amorphous HfO2 bearing 6.7 OH groups per square nanometer, surface Hf atom (bonded to 6 O and H; 3.8 Å below the adsorbate-free surface's top heavy atom; one of 2 alike) beside intact adsorbed BH3, surface coverage 0.84 nm⁻² / r²SCAN ΔSCF on r²SCAN+rVV10 geometries (remark: its lab check passed, but had no case like this; one small patch, and a learned potential made the glass; less sure for a transition metal in a compound) / core-level Hf 4f7/2 binding-energy shift (relative to the substrate's own line): 0.00 eV / initial-state part of the Hf 4f7/2 shift (relative to the substrate's own line): -0.06 eV / final-state (screening) part of the Hf 4f7/2 shift (relative to the substrate's own line): 0.06 eV